Co2GeSi (P21), (100) surface, 9.1 Å film; GGA-PBE; average distance from each atom to its closest neighbor: 2.339 Å; film thickness measured between the outermost atomic centers: 7.787 Å; minimum distance between any two atoms: 2.286 Å
(11-20)-oriented WC-type tantalum mononitride surface, 7.3 Å thick; GGA-PBEsol; average distance from each atom to its closest neighbor: 2.134 Å; film thickness measured between the outermost atomic centers: 5.671 Å; minimum distance between any two atoms: 2.048 Å
(010)-oriented ordered Zr0.5Ti0.5Si0.5Ge0.5 surface (P21/m), 5.6 Å thick; GGA-PBEsol; average distance from each atom to its closest neighbor: 2.533 Å; film thickness measured between the outermost atomic centers: 4.082 Å; minimum distance between any two atoms: 2.369 Å
(001)-oriented fcc titanium surface, 6.2 Å thick; GGA-PBE; average distance from each atom to its closest neighbor: 2.802 Å; film thickness measured between the outermost atomic centers: 3.815 Å; minimum distance between any two atoms: 2.802 Å
(110)-oriented niobium monocarbide surface (F-43m), 6.8 Å thick; GGA-PBE; average distance from each atom to its closest neighbor: 2.034 Å; film thickness measured between the outermost atomic centers: 5.139 Å; minimum distance between any two atoms: 2.019 Å
(010)-oriented Zn6SSe5 surface (Cm), 6.0 Å thick; GGA-PBE; average distance from each atom to its closest neighbor: 2.395 Å; film thickness measured between the outermost atomic centers: 4.315 Å; minimum distance between any two atoms: 2.343 Å
Fe2CoNi (P4/mmm), (110) surface, 4.1 Å film; GGA-PBEsol; average distance from each atom to its closest neighbor: 2.346 Å; film thickness measured between the outermost atomic centers: 2.168 Å; minimum distance between any two atoms: 2.338 Å
ZrTiN2Cl2 (Pmm2), sheet, 1 layer; PBE+D3(BJ); average distance from each atom to its closest neighbor: 2.212 Å; thickness t measured between outermost atomic centres: 5.467 Å; lattice parameter a: 3.392 Å; lattice parameter b: 4.023 Å